Calculated properties

Q: What does transition-state theory on optB88-vdW//r2SCAN+rVV10 give for the reaction Ru(tmm)(CO)3 → Ru(tmm)(CO)2* + CO (Ru(tmm)(CO)3 = tricarbonyl(trimethylenemethane)ruthenium) at a full inhibitor layer of pivalic acid (bound by tBuCOOH + NH2* → C5H9O2* + NH3; 3.4 per nm²), less one molecule per cell, on a-Si3N4 with 4.3 NH2/nm² and 4.3 NH/nm² (10 Pa gas pressure, 1.16 nm² cell) (remark: not checked against measurements; an unconfirmed saddle; its edge-sharing tetrahedra may be unusually reactive; one patch of a glass that a learned potential made; the slab has a lower form; with estimated vibrations)?
A: The log10[k(250 °C)/s⁻¹] for the adsorbed precursor state reacting is -13.2.

Q: What does transition-state theory on rev-vdW-DF2//r2SCAN+rVV10 give for the reaction Hf(NMe2)4 → Hf(NMe2)3* + NMe2* (Hf(NMe2)4 = tetrakis(dimethylamido)hafnium) at a full inhibitor layer of butanethiol (bound by BuSH → C4H9S* + ½ H2; 5.7 per nm²) on Ru (0001), bare (10 Pa gas pressure, 1.57 nm² cell) (remark: not checked against measurements; a surface atom is drawn up, over an unknown barrier; from a constrained structure, not a true saddle; with estimated vibrations)?
A: The log10[k(250 °C)/s⁻¹] for the adsorbed precursor state reacting is -61.3.

Task: estimate the transition-state theory on optB88-vdW//r2SCAN+rVV10 result for the reaction O-H* + Mo(NtBu)2(NMe2)2 → O-Mo(NtBu)(NHtBu)(NMe2)2* (Mo(NtBu)2(NMe2)2 = bis(tert-butylimido)bis(dimethylamido)molybdenum) on amorphous SiO2 with 4.1 OH/nm² (10 Pa gas pressure, 1.45 nm² cell) (remark: r2SCAN+rVV10 missed its lab check on sticking probabilities; a lower path may exist; one patch of a glass that a learned potential made; the adsorbed and transition states count from slightly different forms of the surface; the reference surface relaxed to a lower form; the slab has a lower form; with estimated vibrations).
Answer: log10[k(250 °C)/s⁻¹] for the adsorbed precursor state reacting 9.2

Task: estimate the transition-state theory on rev-vdW-DF2//r2SCAN+rVV10 result for the reaction [C2H5O]* + Ru(EtCp)2 → EtCp* + [C2H5O]Ru(EtCp) (Ru(EtCp)2 = bis(ethylcyclopentadienyl)ruthenium) at a full inhibitor layer of ethanol (bound by EtOH → C2H5O* + ½ H2; 6.7 per nm²) on W (110), bare (10 Pa gas pressure, 1.48 nm² cell) (remark: not checked against measurements; an inhibitor lifts off the surface, over an unknown barrier; from a constrained structure, not a true saddle; with estimated vibrations).
Answer: log10[k(250 °C)/s⁻¹] for the adsorbed precursor state reacting -36.8